When electrons as charge carriers in Sr₂PdF₆ in Cmce is calculated with HSE06+SOC (remark: The electrons are so heavy that they may hop rather than move in bands, which the calculation assumes), the 900 K Seebeck coefficient when doped to 1e+18 carriers per cubic centimeter is -828 μV K⁻¹, the 900 K Seebeck coefficient when doped to 1e+19 carriers per cubic centimeter is -629 μV K⁻¹, the 900 K Seebeck coefficient when doped to 1e+20 carriers per cubic centimeter is -430 μV K⁻¹ and the 900 K Seebeck coefficient when doped to 1e+21 carriers per cubic centimeter is -226 μV K⁻¹. We ran r2SCAN and r2SCAN+rVV10 on Ba₂SrTe₃ in Immm and found that its highest polar LO phonon frequency is 151 cm-1. We ran r²SCAN on MnSc2Se4 in C2/m (at 300 K) and found that its κL along a in a single 100 nm grain is 1.6 W/mK, its lattice contribution to the thermal conductivity along b within one grain of size 100 nm is 3.1 W/mK and its lattice thermal conductivity κL of an individual 100 nm crystallite along the c axis is 2.0 W/mK. When Sr₃Ga₃Ge₂TaO₁₄ in P321 is calculated with r²SCAN (remark: signs depend on the cell's orientation), the d11 is -4.4 pC/N and the d14 is -0.2 pC/N.